First-principles data

compound & space group & system & functional & remark & result \\
\hline
amorphous mixed oxide of indium, gallium and zinc in the atomic proportions 1:1:2 & - & O atom (neighbours Ga at 1.85 Å (which has 3 O), Ga at 1.86 Å (4 O), Zn at 1.97 Å (4 O); 3.17 Å from the defect) at an O vacancy (charge +1; the missing O was bonded to 1 Ga and 2 Zn; nearest metals Ga at 1.9 Å, Zn at 2.1 Å, Zn at 2.5 Å, Zn at 3.2 Å and Ga at 3.3 Å) & LAK on r2SCAN geometries & not checked against measurements; a learned potential made the glass; this form is never the stable one in HSE06 & ¹⁷O a_iso -47.9 MHz; smallest-magnitude ¹⁷O A-tensor principal component -37.0 MHz; ¹⁷O hyperfine coupling A_yy (intermediate-magnitude principal value) -37.4 MHz; ¹⁷O hyperfine principal value (largest in magnitude) -69.4 MHz \\
polar orthorhombic Hf0.5Zr0.5O2 (space group 29) with cation-site Y at 18.8% and compensating O vacancies on 4.69% of the O sublattice & - & 0 GPa, Hf13Zr13Y6O61 quasirandom supercell, single configuration, single domain, 1-axis on the long axis, 3-axis on the polarization vector as defined from cubic fluorite & PBEsol & not checked against measurements; the polar phase is strongly distorted; a more distorted form of the stress-free polar phase is lower; functionals disagree widely & e33 -0.60 C m⁻² \\
interface of fcc Ir and C11b WSi2 with Ir(111) ∥ WSi2(110) & - & layers bottom-up, 3:1 surface cells, max. strain 2.3%, close-packed directions parallel & PBEsol + Landauer transport & the same calculation in r2SCAN missed its lab check on sharp joins of pure metals; an idealized interface; sensitive to the cell, as the crystal has few channels & specific resistance (resistance × area) 10.9 fΩ m²; mean electron reflection probability for incidence from the lower Ir 96.6 %; mean R for electrons entering the interface from the upper WSi2 52.3 %; Landauer conductance divided by cross-sectional area 0.06816 ×10¹⁵ S/m² \\
otherwise H-passivated Si(001)-2×1 surface & - & reaction SiH2CH3* + H* → SiH2* + CH4(g) (elimination from an adsorbed fragment; the group's CH3 leaves with the other site's H) at the two atoms of one dimer (Si-SiH2CH3 and Si-H), 2.36 nm² simulation cell & transition-state theory on ωB97M-V//r2SCAN+rVV10 & not checked against measurements; may be too high, as the path was followed without spin & log10(k/s⁻¹) at 400 °C -9.8; log10(k/s⁻¹) at 600 °C -4.6; log10(k/s⁻¹) at 800 °C -1.3; log10(k/s⁻¹) at 1000 °C 0.9 \\
the reaction Ni(CH2CHCH2)2* + O* → Ni(CH2CHCH2)(CH2CHCH)* + OH* on Ni(111) & - & - & harmonic transition-state theory on r2SCAN+rVV10//rev-vdW-DF2 & the same calculation in rev-vdW-DF2 missed its lab check on barriers & log10 of the forward rate constant in s⁻¹ at 200 °C, per site at unit coverages 5.1; log10 of the forward rate constant in s⁻¹ at 300 °C, per site at unit coverages 6.5; log10 of the forward rate constant in s⁻¹ at 400 °C, per site at unit coverages 7.6; log10 of the reverse rate coefficient in s⁻¹ per surface site at 300 °C, for unit coverages of the reacting species 1.6 \\
Ru substituting for one Rh atom in the first layer of the Rh(100) surface & - & - & rev-vdW-DF2 & this method missed its lab check on pure metals & substitution energy of Ru for Rh relative to bulk Ru and bulk Rh 0.44 eV; segregation energy E_seg with respect to the same type of site at a depth of 3.7 Å (negative if this site is favoured) 0.38 eV \\
Ge(100)-(2×1), with one OH and one H on each dimer, and every OH on the same side of the row & - & band of the antisymmetric C-H stretch of CH3 bonded to N (the 3rd highest in wavenumber of 3 such; 4 modes per cell) at the reacting site after the step O-H* + Hf(NEtMe)4 → O-Hf(NEtMe)3* + HNEtMe, 1.3 nm² cell & rev-vdW-DF2 & the product may have lower forms & mean bond length ⟨r⟩ of the stretching bonds 1.110 Å \\
the gas-phase ion-pair formation e⁻ + Nb(NtBu)(NEt2)3 → Nb(NEt2)3⁺ (rearranged) + NtBu⁻ + e⁻ & - & - & B2GP-PLYP-D3(BJ)//ωB97X-D3(BJ) & not checked against measurements & thermodynamic energy threshold E_thr at 0 K 10.53 eV \\
tetragonal (P42/nmc) ZrO2 with Sr on 3.12% of the cation sites and compensating vacancies on 1.56% of the O sites & - & clamped to the polar phase's (111) plane at -2% biaxial strain, in its own lowest orientation, one quasi-random Zr31SrO63 cell & LDA & not checked against measurements & ⟨ε_∞⟩ 5.52 \\
diffusion of subsurface B toward the Pt(111) surface & - & 2.1 B/nm², most stable site at 2.15–4.3 Å depth → most stable site at depth ≤ 2.15 Å & r2SCAN+rVV10 + harmonic transition-state theory on rescaled rev-vdW-DF2 geometries and vibrations & not checked against measurements & log₁₀ rate constant (s⁻¹) at 200 °C -1.7; log₁₀ rate constant (s⁻¹) at 300 °C 0.9; log₁₀ rate constant (s⁻¹) at 400 °C 2.7 \\
cubic iridium (Ir) & Fm-3m, No. 225 & under [111] uniaxial compressive stress & RPBE & past the first instability in r2SCAN & compressive Cauchy stress at a compressive strain of 10% 74.0 GPa; compressive Cauchy stress at a compressive strain of 12% 86.8 GPa; compressive Cauchy stress at a compressive strain of 14% 93.7 GPa; compressive Cauchy stress at a compressive strain of 14.6% 94.1 GPa; compressive Cauchy stress at a compressive strain of 16% 92.2 GPa; compressive Cauchy stress at a compressive strain of 18% 34.4 GPa \\
gaseous Ir(CO)(PMe3) & - & name: carbonyl(trimethylphosphine)iridium & PBE0-D3(BJ)//ωB97X-D3(BJ) & not checked against measurements & ionisation energy (vertical) 7.14 eV; first VDE of the corresponding monoanion 1.59 eV \\
InP (F-43m) at a substitutional Si doping level of 7.3×10²⁰ cm⁻³ (In-site dopant fraction x = 3.7%) & - & periodic dopant array, charge state q = 0, cell fixed to the undoped r2SCAN+rVV10 lattice, no SOC & LAK on r2SCAN geometries & not checked against measurements & host-core-aligned shift of the valence band maximum (VBM) with doping -0.053 eV; Bloch character retained by the valence band edge 96 %; Si-projected weight of the valence-band edge 0.3 %; host-core-aligned shift of the conduction band minimum (CBM) with doping -0.244 eV; CBM spectral weight 73 %; atom-projected weight of Si at the conduction band edge E_C 7.2 % \\
tetragonal hafnium silicate (HfSiO4) & I4_1/amd, No. 141 & B substitutional on Si, charge 0, spin 1/2, about Cs symmetry, nucleus: Hf with 8 O at 2.06 to 2.30 Å, 2.3 Å from the atom with the most spin & PBEsol on HSE06 geometries & - & site spin magnetisation (Voronoi-cell integration) -0.006 electrons \\
SiH3Cl(ads) → SiH2Cl(ads) + H(ads) on the W(110) surface & - & - & rev-vdW-DF2 & not checked against measurements & Δ_rE for separately adsorbed species -0.38 eV \\
2H-molybdenum disulfide & - & N substitutional on S complexed with a N substitutional on S, 2H polytype, at the measured lattice, charge 0, atom: S with 3 Mo at 2.40 Å, 5.3 Å from the defect & r2SCAN & - & ground-state q_Bader(S) -0.63 e; S Bader charge variation ΔQ with respect to the perfect lattice 0.00 e \\